First-principles data

Crystal, Theory, Remark, Result, experimental value
cubic TaC(100) on a rhombohedral InGaZnO4(11-20) substrate, r2SCAN+rVV10 with HSE06 band edges, this method failed a lab check: a barrier's change between two metals on one substrate, electron barrier -0.0843 eV; hole barrier 3.07 eV, -
cubic LaZn(100) on a rhombohedral KNdS2(10-14) substrate, r2SCAN+rVV10 with HSE06 band edges, this method failed a lab check: a barrier's change between two metals on one substrate; 4f levels left out, electron barrier 0.616 eV; hole barrier 2.46 eV, -
"Fm-3m Au(100) on Ia-3 Mg3P2(110), fit 2", r2SCAN+rVV10 with HSE06 band edges, this method failed a lab check: a barrier's change between two metals on one substrate, electron barrier 0.968 eV; hole barrier 1.26 eV, -
CuAu(101) on TeO2(100) (paratellurite structure), r2SCAN+rVV10 with HSE06 band edges, -, electron barrier 1.95 eV, -
Nb/InGaAs2(001) metal-semiconductor junction, r2SCAN with HSE06 band edges, this method failed a lab check: a barrier's change between two contacts on one III–V crystal; this method failed a lab check: a barrier's change between two nitrides or other such compounds on Si or Ge, electron barrier -0.0192 eV; hole barrier 0.538 eV, -
Fm-3m Cu(111) on P21 Te2O5(100), r2SCAN+rVV10 with HSE06 band edges, this method failed a lab check: a barrier's change between two metals on one substrate, electron barrier 0.690 eV; hole barrier 2.65 eV, -
cubic LaBi(100) on a tetragonal CdZnTe2(100) [zincblende (110)] substrate, r2SCAN+rVV10 with HSE06 band edges, this method failed a lab check: a barrier's change between two metals on one substrate, electron barrier 0.715 eV; hole barrier 0.815 eV, -
"cubic Au(111) on a rhombohedral KLaO2(10-14) substrate, lattice match 2", r2SCAN+rVV10 with HSE06 band edges, this method failed a lab check: a barrier's change between two metals on one substrate, electron barrier 3.31 eV; hole barrier 1.82 eV, -
"C2/c Cu6Sn5(110) on Fm-3m SrCl2(111), fit 2", r2SCAN+rVV10 with HSE06 band edges, this method failed a lab check: a barrier's change between two metals on one substrate, electron barrier 2.32 eV; hole barrier 4.33 eV, -
hexagonal NbN(10-11) on a trigonal Ag2BaS2(0001) substrate, r2SCAN+rVV10 with HSE06 band edges, this method failed a lab check: a barrier's change between two metals on one substrate, electron barrier -0.0765 eV; hole barrier 2.06 eV, -
"tetragonal In(110) on a rhombohedral KErTe2(11-20) substrate, lattice match 4", r2SCAN+rVV10 with HSE06 band edges, this method failed a lab check: a barrier's change between two metals on one substrate; 4f levels left out, electron barrier 0.741 eV; hole barrier 0.906 eV, -
hexagonal Tb(10-10) on a tetragonal Ba2SnO4(001) substrate, r2SCAN+rVV10 with HSE06 band edges, this method failed a lab check: a barrier's change between two metals on one substrate; 4f levels left out, electron barrier 0.155 eV; hole barrier 4.27 eV, -
Fm-3m Cu(100) on C2/m Sb2AsS2(20-1), r2SCAN+rVV10 with HSE06 band edges, this method failed a lab check: a barrier's change between two metals on one substrate, electron barrier 0.401 eV; hole barrier 0.205 eV, -
"Fm-3m Cu(110) on Cmcm CaSO4(001), fit 3", r2SCAN+rVV10 with HSE06 band edges, this method failed a lab check: a barrier's change between two metals on one substrate, electron barrier 3.54 eV; hole barrier 4.68 eV, -
IrSi/Si(111) metal-semiconductor junction, r2SCAN with HSE06 band edges, -, electron barrier 0.760 eV; hole barrier 0.359 eV, "IrSi on Si: Schottky barrier for electrons 0.93 eV ((100) face, n-type), Schottky barrier for holes 0.152 eV (p-type Si, infrared detector diode)"
cubic Ag(100) on a rhombohedral NaScO2(10-14) substrate, r2SCAN+rVV10 with HSE06 band edges, this method failed a lab check: a barrier's change between two metals on one substrate, electron barrier 2.83 eV; hole barrier 2.96 eV, -
YSi/BAs(001) metal-semiconductor junction, r2SCAN with HSE06 band edges, this method failed a lab check: a barrier's change between two contacts on one III–V crystal; this method failed a lab check: a barrier's change between two nitrides or other such compounds on Si or Ge, electron barrier 0.985 eV; hole barrier 0.776 eV, -
Co(0001)–HfO2(111) (baddeleyite structure) interface, r2SCAN+rVV10 with HSE06 band edges, -, electron barrier 2.01 eV, -
"cubic ScPt3(100) on a cubic RbF(100) substrate, lattice match 2", r2SCAN+rVV10 with HSE06 band edges, this method failed a lab check: a barrier's change between two metals on one substrate, electron barrier 0.970 eV; hole barrier 6.77 eV, -
I4/mcm CuAl2(110) on R-3c RhF3(0001), r2SCAN+rVV10 with HSE06 band edges, this method failed a lab check: a barrier's change between two metals on one substrate, electron barrier 1.31 eV; hole barrier 1.89 eV, -
cubic RuAl(110) on a rhombohedral Ca2AsI(10-14) substrate, r2SCAN+rVV10 with HSE06 band edges, this method failed a lab check: a barrier's change between two metals on one substrate, electron barrier 0.770 eV; hole barrier 1.33 eV, -
rhombohedral PdCoO2(0001) on a cubic CaF2(111) substrate, r2SCAN+rVV10 with HSE06 band edges, this method failed a lab check: a barrier's change between two metals on one substrate, electron barrier 3.12 eV; hole barrier 6.37 eV, -
cubic Al(111) on a rhombohedral Al4C3(0001) substrate, r2SCAN+rVV10 with HSE06 band edges, this method failed a lab check: a barrier's change between two metals on one substrate, electron barrier 0.962 eV; hole barrier 1.18 eV, -
cubic LaSe(100) on a tetragonal MgGeAs2(001) substrate, r2SCAN+rVV10 with HSE06 band edges, this method failed a lab check: a barrier's change between two metals on one substrate, electron barrier 1.11 eV; hole barrier 0.403 eV, -